Within HSE06 + Boltzmann transport with a constant mean free path, MgIr2 (space group P63/mmc, No. 194) (r²SCAN geometry) (remark: not checked against measurements) is found to have a transverse orbital magnetoresistance Δρ/ρ (averaged over three axes, with field times mean free path at 100 T nm) of 2.2 %, a transverse orbital magnetoresistance Δρ/ρ (averaged over three axes, with field times mean free path at 1000 T nm) of 44 %, a longitudinal orbital magnetoresistance Δρ/ρ (averaged over three axes, with field times mean free path at 100 T nm) of 1.0 % and a longitudinal orbital magnetoresistance Δρ/ρ (averaged over three axes, with field times mean free path at 1000 T nm) of 15 %.

Tricarbonyl(trimethylenemethane)ruthenium adsorbed on a full inhibitor layer of butanethiol (bound by BuSH + OH* → C4H9S* + H2O; 3.0 per nm²) on hydroxylated monoclinic ZrO2 (-111) surface with a bridging OH density of 4.5 nm⁻² (1.33 nm² supercell, gas pressure 10 Pa) was studied in transition-state theory on optB88-vdW//r2SCAN+rVV10 (remark: not checked against measurements; with estimated vibrations), where its log10 of the equilibrium fractional coverage by the intact molecule, ignoring reactions (250 °C) equals -5.3.

Within r2SCAN+rVV10, a top Ti atom (originally bonded to 4 O and 2 F) carrying 1 acac (the surface has 1 F fewer) on anatase TiO2(101) covered with 10.3 F per nm² (1.16 nm² surface cell) is found to have a Bader charge of the Ti atom of 2.38 e, a total Bader charge of the ligands of -0.36 e, an outward displacement of the Ti atom of 0.22 Å, a length of the Ti atom's shortest bond to the surface of 1.91 Å and a number of the Ti atom's remaining bonds to the surface of 5.

Cl on F's site in α-AlF3 (space group R-3c) (in the growth that favours it most, with chemical potentials relative to the elements of -2.37 eV for Cl and -5.17 eV for F) was studied in r2SCAN with HSE06 band edges (remark: an unsure finite-size correction; not checked against measurements), where its formation energy with Fermi level at valence band top (charge +2) equals -2.01 eV.

Within r2SCAN+rVV10, graphene-supported Mo_2 cluster (unreacted on the surface) (remark: this method missed its lab check) is found to have an energy of the heaped or upright form less the flat-lying form of -0.04 eV.

Within optB88-vdW//rev-vdW-DF2, the surface step AlH2(N(CH3)3)* → AlH(N(CH3)3)* + H* on the Ru(0001) surface (remark: the same calculation in rev-vdW-DF2 missed its lab check) is found to have an activation barrier from the adsorbed reactant of 0.13 eV.

Within PBEsol ΔSCF on r2SCAN+rVV10 geometries, a surface Ir atom (bonded to 9 Ir, and to N of the adsorbate; 0.1 Å above the adsorbate-free surface's top heavy atom; one of 2 alike) beside the adsorbed product of the step SiMe3* → SiMe2* + Me* (earlier: SiMe3(NMe2) dissociates at its bond to NMe2) on pristine iridium (111) substrate (0.98 nm⁻² coverage) (remark: its lab check passed, but had no case like this; the product may have lower forms) is found to have a core-level Ir 4f7/2 binding energy (from the Fermi level, calibrated to one measured line) of 60.58 eV and a core-level Ir 4f7/2 binding-energy shift (relative to the substrate's own line) of -0.22 eV.

the gas-phase dissociative ionization e⁻ + WOF2 → WF2⁺ + O + 2 e⁻ was studied in ωB97M-V//ωB97X-D3(BJ) (remark: not checked against measurements), where its thermochemical threshold energy at 0 K equals 15.98 eV.